Simulation summary

With rev-vdW-DF2, we obtain for solid Ni(C7H18P2)2 (C7H18P2 has SMILES CP(C)CCCP(C)C) (molecular crystal, space group C2/c, 2 formula units per primitive cell) a mean Ni-P bond length of 2.146 Å, a shortest intermolecular H-H contact of 2.09 Å, a shortest intermolecular C-H contact of 2.93 Å and a shortest intermolecular C-C contact of 3.76 Å.